- VSb2 (vanadium diantimonide) in No. 140: DFT-r2SCAN largest atom-resolved magnetic moment 2.14 μ_B, magnetic polarization J 0.00 T, magnitude of the spin polarization at the Fermi level 0.0 %, lowest energy among non-FM spin configurations, referenced to FM -67.9 meV per magnetic atom
- Na3S2Se2Ta in No. 42: r²SCAN+rVV10 (remark: the crystal is unstable) energy liberated on incorporation of O2 6.47 eV per molecule
- LuCu2O4 in I41/a: DFT-r2SCAN largest atom-resolved magnetic moment 0.57 μ_B, magnetic polarization J 0.00 T
- Lu3MoSm3Te2 in No. 189: DFT-PBEsol enthalpy of formation -0.6 eV atom⁻¹
- Fe3Nb4 in No. 191: DFT-r2SCAN mass density 8.42 g/cm3, formation energy ΔEcp relative to the most competing phases 20 meV per atom, energy of cohesion 5.68 eV atom⁻¹, density of states at the Fermi energy 0.91 per eV per atom
- Cl6PdPt2 in No. 12: HSE06 with spin-orbit coupling minimum direct gap minus fundamental gap from HSE06 with spin-orbit coupling 0.30 eV, HSE06 band gap reduction due to spin-orbit coupling 0.12 eV
- LaPtSi in No. 109: DFT-r2SCAN G 39 GPa, modulus of elasticity in tension 105 GPa
- AsCs2F5 in No. 8: DFT-r2SCAN net magnetic moment μ 0.0 Bohr magnetons per atom
- LiZnAs (lithium zinc arsenide) in No. 186: r²SCAN+rVV10 net magnetic moment μ 0.0 Bohr magnetons per atom
- Cu4Mg5S7 in No. 164: DFT-HSE06 calculated minimum direct energy gap 2.68 eV
- OSr2Te in No. 152: DFT-HSE06 net magnetic moment μ 0.0 Bohr magnetons per atom
- As2Be2O7 in No. 1: r²SCAN+rVV10 mass density 3.56 g/cm3, energy of cohesion 5.00 eV atom⁻¹
- Ba3InN in C2/m: r²SCAN+rVV10 largest atom-resolved magnetic moment 0.54 μ_B, magnetic polarization J 0.00 T, magnitude of the spin polarization at the Fermi level 0.0 %, lowest energy among non-FM spin configurations, referenced to FM -102.8 meV per magnetic atom
- Er7Ni2Te2 in No. 44: DFT-PBE (remark: 4f moments left out) net magnetic moment μ 0.0 Bohr magnetons per atom
- Cs2Au2SeS in Amm2: DFT-r2SCAN mass density 6.02 g/cm3, formation energy ΔEcp relative to the most competing phases 1 meV per atom, energy of cohesion 3.18 eV atom⁻¹
- LiCrO2 (lithium chromite) in No. 36, double counting: following, kelvin: 600: PBEsol+DMFT at 600 K, paramagnetic calculated energy gap of the paramagnetic state from dynamical mean-field theory 2.7 eV, largest long-time local moment (z component, paramagnetic DMFT) 2.9 μ_B, max. local √⟨m_z²⟩ (DMFT) 3.04 μ_B